Calculated properties

- cubic Ba2NbMoO6 [Fm-3m, cubic], under 5 GPa: DFT-LDA (remark: not the ground state) net spin moment 0.00 μ_B/atom
- CdGa4Bi4Se [R3m]: DFT (PBEsol) volume per atom 31.1 Å3/atom
- monoclinic P2OS2 [C2/m, monoclinic]: HSE06+D3 volume per atom 17.3 Å3/atom
- rhombohedral FeBi2PbO6 [R3, rhombohedral], R3 chemical order, 29% hetero-pairs: PET-OMat-S (machine-learned potential) elastic stiffness c44 30.10 GPa, highest Γ-point phonon frequency of the simulation cell 563.4 1/cm, E_rel (reference: R3 ordering, 100% unlike pairs) -22.54 meV atom⁻¹, ν_H 0.344, longitudinal sound velocity v_l (polycrystalline) 3.848 km s⁻¹, shear sound speed (polycrystalline) 1.875 km s⁻¹
- monoclinic C8H10 [P21/c, monoclinic], under 4 GPa: r²SCAN+D3(BJ) calculated E_g (direct) 4.179 eV
- monoclinic TaCu5 [C2/m, monoclinic]: PET-OMat-S (machine-learned potential) (remark: without LO-TO splitting) highest-frequency Γ mode without LO–TO splitting 238 1/cm
- triclinic C16H11IO [P1, triclinic]: rVV10 (remark: doubtful: the cell isn't fully relaxed) hole effective mass (harmonic mean over directions) 2.090 m_0
- rhombohedral KScIn2Br6 [R3, rhombohedral], R3 chemical order, 60% hetero-pairs: HSE06 hybrid DFT (remark: doubtful: a label or description may not fit the structure that was computed) E_rel (reference: R3 ordering, 100% unlike pairs) 1.315 meV atom⁻¹